rev-vdW-DF2 predicts that ScCp adsorbed on Al/Sc-terminated Al3Sc(111) precovered with 6.9 Sc per nm² (cell cross-section 1.16 nm^2) has a shortest Sc-Al distance (adsorbate Sc, surface Al) of 2.78 Å, a nearest-neighbor distance from adsorbate Sc to surface Sc of 3.29 Å, a shortest C-Sc distance (adsorbate C, surface Sc) of 2.75 Å, a longest intra-adsorbate Sc-C bond length of 2.50 Å and a longest C–C bond in the adsorbed species of 1.43 Å.